r2SCAN on r2SCAN+rVV10 geometries gives a surface W atom (bonded to 10 W, and to Br of the adsorbate; level with the adsorbate-free surface's top heavy atom; one of 2 alike) beside intact adsorbed HBr on bare W(110) surface (surface coverage 0.88 nm⁻²) (remark: at best metastable, as a reacted form is lower) a Bader charge of W (ground state) of 0.03 e and a Bader charge of W (with the core hole, counting its charge) of -0.54 e.